Simulation summary

According to r2SCAN+rVV10, Sr-Ge codoped zincblende GaN with 25% and 25% of the cations replaced, respectively (no applied stress, one SQS realization with cell contents Ga₂₄Sr₁₂Ge₁₂N₄₈) has a CN_eff(N) of 3.0 and a d_mean(N), bond length of 1.938 Å.
According to r2SCAN+rVV10, (Ga, Gd) co-doped layered hexagonal AlN with 12.5% Ga and 12.5% Gd on the cation sites, layers held flat (no applied stress, one SQS realization with cell contents Al₃₆Ga₆Gd₆N₄₈) has a CN_eff(N) of 4.1 and a d_mean(N), bond length of 1.972 Å.
At the r2SCAN+rVV10 level, (Zn, Zr) co-doped layered hexagonal AlN with 8.33% Zn and 8.33% Zr on the cation sites, layers held flat (-2% biaxial strain relative to the wurtzite phase's (0001) plane, one Al₄₀Zn₄Zr₄N₄₈ SQS cell) shows a CN_eff(N) of 3.2 and a d_mean(N), bond length of 1.806 Å.
According to r2SCAN+rVV10, (In, La) co-doped layered hexagonal AlN with 16.7% In and 16.7% La on the cation sites, layers held flat (no applied stress, one SQS realization with cell contents Al₃₂In₈La₈N₄₈) has a CN_eff(N) of 3.3 and a d_mean(N), bond length of 1.970 Å.